When an O atom (bonded to 3 In, 1 Ga and 1 Zn; 2.63 Å from the defect) at interstitial H (charge -1; as H on metal; nearest metals Zn at 1.7 Å, In at 1.9 Å, Zn at 2.4 Å, In at 3.1 Å and Ga at 3.5 Å) in amorphous InGaZnO4 is calculated with r²SCAN (remark: not checked against measurements; a learned potential made the glass; usually not the lowest form at this charge; without the cell's charged background, about 0.2 eV higher per unit of positive charge; with the core hole its sign may differ), the initial-state ΔBE(O 1s) vs. the O mean in the defect-free film is -0.22 eV and the O 1s binding energy shift in the initial-state approximation, relative to the same atom without the defect is -0.31 eV.